DFT results

Task: estimate the HSE06 result for the point defect Ge(N) in beta-Si3N4 (space group P6_3/m, no. 176) (charge +2, spin 1/2, on the N site with 3 Si at a mean 1.73 Å, about C1 symmetry, nucleus: N with 3 Si at 1.70 to 1.75 Å, 2.83 Å from the atom with the most spin) (remark: this charge is never the stable one).
Answer: ¹⁴N isotropic hyperfine coupling constant 15.4 MHz, axial part b of the ¹⁴N hyperfine interaction (A∥ = a_iso + 2b) 5.64 MHz, ¹⁴N quadrupole coupling constant e²qQ/h -1.80 MHz, quadrupole asymmetry parameter 0.23, net unpaired spin inside the atomic Voronoi polyhedron 0.101 electrons and s-orbital spin population in the atom's PAW sphere 0.006 electrons

Task: estimate the r²SCAN on HSE06 geometries result for a v(Ga)-N(O) pair in beta-Ga2O3 (space group C2/m, no. 12) (charge -1, spin 1/2, on the Ga site with 4 O at a mean 1.84 Å and the O site with 3 Ga at a mean 1.87 Å, about C1 symmetry, nucleus: N with 1 O at 1.34 Å and 2 Ga at 1.93 to 2.12 Å, part of the defect and with the most spin) (remark: this charge is never the stable one; in a test radical the isotropic part was over 25% off the all-electron value).
Answer: ¹⁴N isotropic hyperfine coupling constant 51.2 MHz and axial part b of the ¹⁴N hyperfine interaction (A∥ = a_iso + 2b) 35.0 MHz

Task: estimate the r²SCAN on HSE06 geometries result for B on Al's site next to a vacancy of Al in wurtzite AlN (space group P63mc) (charge -2, spin 1/2, about C1 symmetry, nucleus: N with 1 B at 1.59 Å and 2 Al at 1.94 to 1.95 Å, with the most spin) (remark: in a test radical the isotropic part was over 25% off the all-electron value).
Answer: ¹⁴N isotropic hyperfine coupling constant 54.2 MHz and axial part b of the ¹⁴N hyperfine interaction (A∥ = a_iso + 2b) 37.7 MHz

Q: What does r²SCAN on HSE06 geometries give for a N(Si)-Au(Si) pair in Si (charge 0, spin 1, about C3v symmetry, nucleus: N with 3 Si at 1.85 Å, part of the defect, 2.97 Å from the atom with the most spin) (remark: the ground state is unsure; in a test radical the isotropic part was over 25% off the all-electron value)?
A: The ¹⁴N isotropic hyperfine coupling constant is 0.50 MHz and the axial part b of the ¹⁴N hyperfine interaction (A∥ = a_iso + 2b) is -0.16 MHz.

Task: estimate the PBEsol on HSE06 geometries result for the point defect Sb(N) in GaN (charge +2, spin 1, about C1 symmetry, nucleus: N with 4 Ga at 1.91 to 1.98 Å, 3.17 Å from the atom with the most spin) (remark: the ground state is unsure).
Answer: ¹⁴N isotropic hyperfine coupling constant 4.68 MHz, axial part b of the ¹⁴N hyperfine interaction (A∥ = a_iso + 2b) 2.34 MHz, ¹⁴N quadrupole coupling constant e²qQ/h 0.69 MHz and net unpaired spin inside the atomic Voronoi polyhedron 0.093 electrons

Q: What does PBEsol on HSE06 geometries give for a vacancy of O next to a vacancy of Si in Si2N2O (space group Cmc21) (charge 0, spin 1, about C1 symmetry, nucleus: N with 2 Si at 1.69 Å, with the most spin) (remark: the ground state is unsure)?
A: The ¹⁴N isotropic hyperfine coupling constant is 18.3 MHz, the axial part b of the ¹⁴N hyperfine interaction (A∥ = a_iso + 2b) is 15.2 MHz, the ¹⁴N quadrupole coupling constant e²qQ/h is 4.25 MHz and the net unpaired spin inside the atomic Voronoi polyhedron is 0.659 electrons.

Q: What does PBEsol on HSE06 geometries give for N on O's site next to N on O's site in alpha-quartz SiO2 (space group P3221) (charge -1, spin 1/2, about C1 symmetry, nucleus: N with 2 Si at 1.63 to 1.64 Å, part of the defect, 2.68 Å from the atom with the most spin) (remark: HSE06, which gave the structure, may spread the hole too far)?
A: The ¹⁴N isotropic hyperfine coupling constant is 6.32 MHz, the axial part b of the ¹⁴N hyperfine interaction (A∥ = a_iso + 2b) is 18.1 MHz, the ¹⁴N quadrupole coupling constant e²qQ/h is -2.43 MHz and the net unpaired spin inside the atomic Voronoi polyhedron is 0.383 electrons.

Task: estimate the r²SCAN on HSE06 geometries result for the point defect B(i) in cubic BN (space group F-43m, no. 216) (charge +2, spin 1/2, about C3v symmetry, nucleus: N with 4 B at 1.54 to 1.58 Å, 3.54 Å from the atom with the most spin, mean of 3 alike) (remark: this charge is never the stable one; in a test radical the isotropic part was over 25% off the all-electron value).
Answer: ¹⁴N isotropic hyperfine coupling constant 5.66 MHz and axial part b of the ¹⁴N hyperfine interaction (A∥ = a_iso + 2b) 0.23 MHz